Calculations on a Zr atom (in C5H6OZr; bonded to O and 5 C, and to 3 O of the surface) of the adsorbed product of the step (O)2Zr(C5H5)(NMe2)* + H2O → (O)2Zr(C5H5)(OH)* + HNMe2 (earlier: ZrCp(NMe2)3 binds at O-H and loses NMe2 as HNMe2, then the grafted group loses NMe2 as HNMe2 to another O-H) on surface-hydroxylated m-ZrO2(-111) (4.5 OH_br/nm²) (θ = 0.75 nm⁻²) with PBEsol ΔSCF on r2SCAN+rVV10 geometries (remark: its lab check passed, but had no case like this; the product may have lower forms; less sure for a transition metal in a compound) yield a ΔEB(Zr 3d5/2) relative to the substrate line of -0.20 eV.